Calculated properties

1. GaTaO4 (gallium tantalate) (#12), (110) surface, 10.8 Å film: hybrid DFT (HSE06) theoretical minimum direct band gap 5.455 eV
2. Cd4ZnSe2Te3(010) surface (#44), 6.6 Å film: sX-LDA theoretical minimum direct band gap 1.752 eV
3. GaAs (P42/mnm), (100) surface, 13.8 Å film: hybrid DFT (HSE06) theoretical minimum direct band gap 1.636 eV; vs lab value: bulk GaAs (cubic, F-43m): band gap 1.42 eV (direct)
4. MgHgZn2S4(11-20) surface (#160), 7.8 Å film: HSEsol theoretical minimum direct band gap 2.834 eV